Q: What does r2SCAN meta-GGA give for apatite-type Sr$_5$(AsO$_4$)$_3$Cl?
A: The ω$_{LO}$,max is 876 1/cm.

Task: estimate the r2SCAN meta-GGA result for Cu$_2$ZrTeSe$_2$ (space group C2/m, monoclinic).
Answer: ω$_{LO}$,max 279 1/cm